DFT results

crystal & symmetry & theory & formation energy [eV per atom] \\
\hline
Sc$_{3}$SiSe$_{2}$ & C2/c, no. 15 & r2SCAN meta-GGA & -1.56 \\